## C1 Si1 (space group No. 8)
r2SCAN results
remark: doubtful
mixing enthalpy (reference states: Si and C, both in space group C2/m): -187.7 meV per atom